Simulation summary

crystal  system  method  remark  result
Mo at the (10-12)[1-210] symmetric tilt grain boundary in hcp Ru  substituting for Ru 2.9 Å from the boundary plane, one solute atom per 0.69 nm²  r²SCAN  this method missed its lab check  segregation energy relative to a substitutional site in bulk Ru (negative = favorable segregation) -0.11 eV
W at the coincidence interface of Ru(0001) with N-terminated WC-type TaN(0001)  one solute atom per 1.01 nm², matched at 16:13 surface cells, rotated by 13.9°, TaN strained by 2.2% and 2.2%  r²SCAN  not checked against measurements; an idealized interface, with no sites tried inside the TaN  lowest segregation energy, referenced to a substitutional site in bulk Ru (negative values favour segregation) -0.70 eV
Ru(0001)/β-Si$_{3}$N$_{4}$(0001) CSL heterointerface containing Cu  solute occupying the most open Ru site, one per 1.58 nm², surface cells matched 25:3, rotated by 30°, Si$_{3}$N$_{4}$ strained 2.6% and 2.6%  r²SCAN  not checked against measurements; an idealized interface, with no sites tried inside the Si3N4  segregation energy relative to a substitutional site in bulk Ru (negative = favorable segregation) -0.96 eV
Mo at the coincidence-site interface formed by Ru(0001) and low (α) quartz SiO$_{2}$(0001) with O termination  A = 0.82 nm² per solute, coincidence lattice of 13:4 surface meshes, azimuthal rotation 13.9°, SiO$_{2}$ strained by -0.9% and -0.9%  GGA-PBEsol  not checked against measurements; an idealized interface, with no sites tried inside the SiO2  lowest segregation energy, referenced to a substitutional site in bulk Ru (negative values favour segregation) -1.14 eV